First-principles data

[r2SCAN+rVV10] β-Si3N4(0001) with 6.0 NH2/nm² and 6.0 NH/nm², band of the free N-H stretch of hydrogen-bonded NH2 bonded to Hf and Si (one mode per cell) at the reacting site before the step N-HfCl(NH2)2* + NH3 → N-Hf(NH2)3* + HCl (earlier: HfCl4 binds at N-H and loses Cl as HCl, then NH3 replaces the grafted group's Cl with NH2, releasing HCl (twice)), slab model with a cell area of 1.5 nm² (remark: such values missed their lab check in r2SCAN+rVV10; rough for a hydrogen-bonded group): anharmonic wavenumber estimated from a Morse potential = 3302 cm^-1
[r2SCAN+rVV10] hydroxylated alpha-Al2O3 (0001) carrying 15.3 × 10¹⁴ bridging OH/cm², band of the O-H stretch of weakly hydrogen-bonded OH bonded to two Al (the lower in wavenumber of 2 such; 2 modes per cell) at the reacting site after the step Ru(chd)(CO)3 → Ru(chd)(CO)2* + CO (chd = 1,3-cyclohexadiene), slab model with a cell area of 1.4 nm² (remark: such values missed their lab check in r2SCAN+rVV10; the product may have lower forms; rough for a hydrogen-bonded group): anharmonic wavenumber estimated from a Morse potential = 3555 cm^-1